{"compound": "Hf0.5Zr0.5O2:(Lu,Ta) in the polar Pca2₁ phase, on 12.5% and 12.5% of cation sites respectively", "system": "zero external stress, random alloy modelled by one Hf12Zr12Lu4Ta4O64 SQS", "method": "r2SCAN+rVV10", "effective coordination number of Ta": 6.5, "d_mean(Ta), bond length [Å]": 2.041, "effective coordination number of O": 3.3, "d_mean(O), bond length [Å]": 2.129}
{"compound": "tetragonal (P42/nmc) Hf0.5Zr0.5O2 with La on 3.12% of the cation sites and Ta on 3.12% of the cation sites", "system": "stress-free, one quasi-random Hf15Zr15LaTaO64 cell", "method": "r2SCAN+rVV10", "effective coordination number of Ta": 4.8, "d_mean(Ta), bond length [Å]": 1.956, "effective coordination number of O": 3.2, "d_mean(O), bond length [Å]": 2.142}
{"compound": "monoclinic (P21/c) HfO2 with Ta on 3.12% of the cation sites and N on 1.56% of the anion sites", "system": "stress-free, one quasi-random Hf31TaO63N cell", "method": "r2SCAN+rVV10", "effective coordination number of Ta": 6.5, "d_mean(Ta), bond length [Å]": 2.058, "effective coordination number of Hf": 6.7, "d_mean(Hf), bond length [Å]": 2.126, "effective coordination number of O": 3.4, "d_mean(O), bond length [Å]": 2.125}
{"compound": "tetragonal P42/nmc Hf0.5Zr0.5O2 with Lu and Ta substituting 3.12% and 3.12% of the cations, respectively", "system": "zero external stress, random alloy modelled by one Hf15Zr15LuTaO64 SQS", "method": "r2SCAN+rVV10", "effective coordination number of Ta": 4.5, "d_mean(Ta), bond length [Å]": 1.945, "effective coordination number of O": 3.3, "d_mean(O), bond length [Å]": 2.142}
{"compound": "Hf0.5Zr0.5O2:(Ba,Ta) in the polar Pca2₁ phase, on 6.25% and 12.5% of cation sites respectively", "system": "zero external stress, random alloy modelled by one Hf13Zr13Ta4Ba2O64 SQS", "method": "r2SCAN+rVV10", "effective coordination number of Ta": 6.5, "d_mean(Ta), bond length [Å]": 2.043, "effective coordination number of Hf": 6.6, "d_mean(Hf), bond length [Å]": 2.132, "effective coordination number of Zr": 6.6, "d_mean(Zr), bond length [Å]": 2.145}
{"compound": "rutile-type TiO2 with 4 In and 4 Ta substituted on the Ti sublattice per 8-formula-unit cell", "system": "most stable of the configurations tested, unstressed P-421m structure", "method": "r2SCAN+rVV10", "remark": "not checked against measurements", "effective coordination number of Ta": 5.9, "max. Ta displacement from ideal site [Å]": 0.02, "max. O displacement from ideal site [Å]": 0.16}
{"compound": "rutile TiO2 with 1 Sc for Ti and 1 Ta for Ti in 16 formula units", "system": "lowest arrangement found, stress-free, space group Fmm2", "method": "r2SCAN+rVV10", "remark": "not checked against measurements; its symmetry isn't settled", "effective coordination number of Ta": 6, "max. Ta displacement from ideal site [Å]": 0.03, "average bond length at the Sc sites [Å]": 2.064, "shortest Sc–ligand distance [Å]": 2.052, "effective coordination number of Sc": 6, "max. Sc displacement from ideal site [Å]": 0.02}
{"compound": "(Y,Ta)-codoped Hf0.5Zr0.5O2 in the non-polar Pbcn phase, with Y on 3.12% and Ta on 3.12% of cation sites", "system": "zero external stress, random alloy modelled by one Hf15Zr15YTaO64 SQS", "method": "r2SCAN+rVV10", "effective coordination number of Ta": 5.7, "d_mean(Ta), bond length [Å]": 1.988, "effective coordination number of O": 2.9, "d_mean(O), bond length [Å]": 2.086}
{"compound": "(Ga,Ta)-codoped Hf0.5Zr0.5O2 in the non-polar Pbcn phase, with Ga on 3.12% and Ta on 3.12% of cation sites", "system": "zero external stress, random alloy modelled by one Hf15Zr15GaTaO64 SQS", "method": "r2SCAN+rVV10", "effective coordination number of Ta": 5.8, "d_mean(Ta), bond length [Å]": 1.984, "effective coordination number of O": 2.9, "d_mean(O), bond length [Å]": 2.080}
{"compound": "rutile-type TiO2 with 4 Al and 4 Ta substituted on the Ti sublattice per 8-formula-unit cell", "system": "most stable of the configurations tested, unstressed P-421m structure", "method": "r2SCAN+rVV10", "remark": "not checked against measurements", "effective coordination number of Ta": 5.8, "max. Ta displacement from ideal site [Å]": 0.12, "max. O displacement from ideal site [Å]": 0.06}
{"compound": "m-phase Hf0.5Zr0.5O2 (P21/c) containing gallium at 12.5% and tantalum at 12.5% of all cations", "system": "zero external stress, random alloy modelled by one Hf12Zr12Ga4Ta4O64 SQS", "method": "r2SCAN+rVV10", "effective coordination number of Ta": 6.4, "d_mean(Ta), bond length [Å]": 2.031, "effective coordination number of O": 3.3, "d_mean(O), bond length [Å]": 2.097}
{"compound": "m-phase Hf0.5Zr0.5O2 (P21/c) containing gadolinium at 12.5% and tantalum at 12.5% of all cations", "system": "zero external stress, random alloy modelled by one Hf12Zr12Gd4Ta4O64 SQS", "method": "r2SCAN+rVV10", "effective coordination number of Ta": 6.5, "d_mean(Ta), bond length [Å]": 2.044, "effective coordination number of O": 3.3, "d_mean(O), bond length [Å]": 2.133}
{"compound": "rutile-type TiO2 with 1 B and 1 Ta substituted on the Ti sublattice per 8-formula-unit cell", "system": "relaxed to zero stress, lowest-energy configuration sampled, SG P1", "method": "r2SCAN+rVV10", "remark": "not checked against measurements", "effective coordination number of Ta": 5.9, "max. Ta displacement from ideal site [Å]": 0.06, "average bond length at the B sites [Å]": 1.391, "shortest B–ligand distance [Å]": 1.375, "effective coordination number of B": 3, "max. B displacement from ideal site [Å]": 1.15}
{"compound": "Hf0.5Zr0.5O2 + 6.25 at.% Gd + 6.25 at.% Ta (cation basis), orthorhombic Pbca, antipolar", "system": "zero external stress, random alloy modelled by one Hf14Zr14Gd2Ta2O64 SQS", "method": "r2SCAN+rVV10", "effective coordination number of Ta": 6.8, "d_mean(Ta), bond length [Å]": 2.052, "effective coordination number of O": 3.4, "d_mean(O), bond length [Å]": 2.138}
{"compound": "m-phase ZrO2 (P21/c) containing calcium at 3.12% and tantalum at 6.25% of all cations", "system": "zero external stress, random alloy modelled by one Zr29Ta2CaO64 SQS", "method": "r2SCAN+rVV10", "effective coordination number of Ta": 6.7, "d_mean(Ta), bond length [Å]": 2.048, "effective coordination number of Zr": 6.7, "d_mean(Zr), bond length [Å]": 2.140, "effective coordination number of Ca": 6.8, "d_mean(Ca), bond length [Å]": 2.293}
{"compound": "tetragonal P42/nmc HfO2 with Ta substituting 6.25% of the cation sites and N substituting 3.12% of the anion sites", "system": "zero external stress, random alloy modelled by one Hf30Ta2O62N2 SQS", "method": "r2SCAN+rVV10", "remark": "the tetragonal cell is distorted, and is tetragonal only on average", "effective coordination number of Ta": 5.0, "d_mean(Ta), bond length [Å]": 1.975, "effective coordination number of Hf": 6.5, "d_mean(Hf), bond length [Å]": 2.129, "effective coordination number of O": 3.2, "d_mean(O), bond length [Å]": 2.121}